Mn2As2Se5 [P-1] / r2SCAN+rVV10 / theoretical VBM–CBM gap 0.34 eV
CaZn2O3 [Amm2] / DFT-r2SCAN / magnetization M 0.00 μB per atom
Co2FeRuS5 [I-4] / r2SCAN+rVV10 / magnetization M 0.09 μB per atom
Y3GeTaCl5 [Pm] / r2SCAN+rVV10 / ρ 4.74 g/cm^3 / E_hull (compound itself excluded from the hull) 68 meV per atom / atomization energy per atom 5.19 eV/atom / density of states at the Fermi energy 0.13 per eV per atom